r2SCAN gives BaYPd$_2$Al$_4$ [Amm2] a volume per atom of 21.8 Å³ per atom.